| Compound | Case | Method | Remark | Root-mean-square width of the entire electron spin resonance spectrum arising from indium, gallium and hydrogen hyperfine interactions [mT] | Standard deviation σ of the entire In, Ga and H hyperfine pattern in ESR after removing the nucleus with the largest contribution [mT] | Spin-density participation ratio normalised to a cell of about 170 atoms |
|---|---|---|---|---|---|---|
| amorphous oxide with a metal composition of In:Ga:Zn = 3:2:1 | O vacancy holding one H (charge 0; as H on metal; the missing O was bonded to 4 In; nearest metals In at 2.1 Å, In at 2.1 Å, In at 2.1 Å, In at 2.6 Å and In at 2.9 Å) | HSE06 on r²SCAN geometries | not checked against measurements; a learned potential made the glass; it may ionize in a larger cell; this form is never the stable one in HSE06 | 361.2 | 205.0 | 0.042 |